* cubic Co1 Sn1 Tc1 Ti1 (space group F-43m): AM05 calculated energy band gap 0.0 eV
* LaPtPdGa2 (space group P4/nmm), (100) surface, 4.3 Å film: GGA-PBEsol calculated energy band gap 0.0 eV
* Ti3MoC4 (space group R-3m), (11-20) surface, 7.6 Å film: HSE calculated energy band gap 0.0 eV
* rhombohedral Co1 Ni2 Pt2 (space group R3m): GGA-PBEsol calculated energy band gap 0.0 eV
* tetragonal Ag2 Se4 W1 (space group I-42m), two-dimensional crystal, thickness 1 layer: optB86b-vdW calculated energy band gap 1.1 eV
* orthorhombic Hg1 S4 Se1 Zn4 (space group Imm2), (010) face, film thickness 7.8 Å: r²SCAN calculated energy band gap 1.8 eV
* orthorhombic cadmium(II) chloride (space group Fdd2): optPBE-vdW calculated energy band gap 3.3 eV [experiment: CdCl2 (phase not stated): band gap = 6.7 eV (35 K, approximate, onset of interband transition above exciton peak, reflectance)]
* monoclinic Ir2 La2 Pd1 Zn1 (space group C2/m): PBEsol+DMFT calculated energy band gap 0.0 eV